Q: What does RPBE//rev-vdW-DF2 give for RhCl(PF₃)* dissociation into RhCl* and PF₃* on Rh(111) with 2.0 preadsorbed CN per nm² (1.01 nm² surface supercell) (remark: this method puts whole depositions too far uphill)?
A: The reaction energy at infinite separation of the adsorbed species is -0.46 eV.

Q: What does r²SCAN + Landauer transport give for the CsCl-type RuAl(110) / 4 atomic planes of Mo2N (fcc metal with ordered N in half of its octahedral holes)(001) / CsCl-type RuAl(110) junction (layers given from bottom to top, coincidence supercell of 7:5:7 surface cells, strain ≤ 1.2%, close-packed directions rotated by 9° then 9° from one crystal to the next) (remark: this method missed its lab check on sharp joins of pure metals; an idealized interface; it has moments that may be an artifact)?
A: The resistance-area product is 3.74 fΩ m², the mean reflection coefficient for electrons is 83.6 % and the Landauer G/A is 0.2238 ×10¹⁵ S/m².

Task: estimate the LAK on r²SCAN geometries result for an O atom (bonded to 2 In and 1 Ga at 1.84 to 2.13 Å) in amorphous indium gallium zinc oxide with an atomic ratio of In:Ga:Zn = 10:1:1 (defect-free, melt-quenched sample 1) (remark: such values missed their lab check; a learned potential made the glass).
Answer: ¹⁷O NMR quadrupolar coupling parameter C_Q 2.96 MHz

Task: estimate the HSE06 result for Fe at the Si position in sinoite (disilicon dinitride oxide) (charge +1, spin 3/2, about C1 symmetry, nucleus: Si with 1 O at 1.61 Å and 3 N at 1.71 to 1.75 Å, 3.04 Å from the atom with the most spin) (remark: the ground state is unsure).
Answer: integrated spin magnetization in the atom's Voronoi volume 0.013 electrons, PAW-sphere s spin population of the atom 0.003 electrons, PAW-sphere p spin population of the atom 0.007 electrons and d-orbital spin population in the atom's PAW sphere 0.002 electrons

Task: estimate the optB88-vdW//rev-vdW-DF2 result for Ta(CH₃)₂(NH₂)Cl₂ on N-terminated ε-TaN(101̄1) (remark: the same calculation in rev-vdW-DF2 missed its lab check; some starts fell apart, so it may be short-lived).
Answer: energy of formation from Ta(s), CH₄(g), HCl(g), NH₃(g) and H₂(g) -4.76 eV

Q: What does r²SCAN-D4//ωB97X-D3(BJ) give for the gas-phase dissociation SiMeCl2 → SiMeCl + Cl (remark: not checked against measurements)?
A: The bond cleavage energy at 0 K is 3.68 eV.

Task: estimate the RPBE result for substitutional Ru in alpha-titanium (remark: the same calculation in PBEsol missed its lab check).
Answer: lowest principal value of the force dipole tensor (positive when it dilates the crystal) -6.8 eV, intermediate eigenvalue of the elastic dipole tensor (positive for lattice expansion) -4.1 eV and largest principal value of the elastic dipole tensor (positive for lattice expansion) 2.0 eV

Task: estimate the rev-vdW-DF2//r²SCAN+rVV10 result for AlMe2Cl adsorbed on bare diamond(100), with symmetric dimers (2×1) (coverage 0.99 × 10¹⁴ cm⁻², molecular state) (remark: the same calculation in r2SCAN+rVV10 missed its lab check; partly dissociated, with a bond stretched by over 18%; at best metastable, as a reacted form is lower in r2SCAN+rVV10).
Answer: adsorption energy referenced to ½ [Me2AlCl]2 -0.47 eV

Q: What does PBE0-D3(BJ)//ωB97X-D3(BJ) give for gaseous CH2OMe (name: methoxymethyl radical)?
A: The ionization energy (adiabatic) is 7.10 eV.

Q: What does HSE06 on r²SCAN geometries give for an O atom (neighbours Ga at 1.83 Å (which has 4 O), Ga at 1.86 Å (3 O), Zn at 2.07 Å (4 O); 2.73 Å from the defect) at an O vacancy (charge +1; the missing O was bonded to 3 Ga; nearest metals Ga at 1.6 Å, Ga at 1.9 Å, Ga at 2.2 Å, Zn at 3.4 Å and Ga at 3.5 Å) in a-GaZnO (Ga:Zn = 2:1) (remark: not checked against measurements; a learned potential made the glass; this form is never the stable one in HSE06)?
A: The isotropic hyperfine interaction constant of the ¹⁷O nucleus is -30.3 MHz, the ¹⁷O hyperfine tensor eigenvalue closest to zero is -19.4 MHz, the intermediate-magnitude principal value of the ¹⁷O hyperfine tensor is -19.6 MHz and the largest-magnitude ¹⁷O A-tensor principal component is -51.9 MHz.

Task: estimate the LAK + Boltzmann transport with a constant mean free path result for Hf₃Ni₂Si₃ in Cmcm, #63 (r2SCAN-optimized geometry with lattice parameters a < b < c) (remark: the same calculation in r2SCAN missed its lab check).
Answer: apparent carrier concentration from the magnitude of the mean Hall coefficient at 295 K 2.48 ×10²² cm⁻³ and Hall mobility per nanometre of carrier mean free path (T = 295 K) 1.37 cm2/V·s

Q: What does r2SCAN give for an O atom (bonded to 1 In and 3 Zn; 3.95 Å from the defect) at interstitial H (charge +1; as a hydroxyl; nearest metals In at 2.6 Å, In at 2.7 Å, Zn at 3.0 Å, Zn at 3.6 Å and Zn at 3.8 Å) in low-density a-InGaZnO₄ (ρ = 4.75 g/cm³) (remark: not checked against measurements; a learned potential made the glass; without the cell's charged background, about 0.2 eV higher per unit of positive charge; with the core hole its sign may differ)?
A: The O 1s BE shift (initial state only) vs. mean O BE of the defect-free film is -0.16 eV and the initial-state O 1s core-level binding energy shift relative to the same atom in the defect-free structure is 0.07 eV.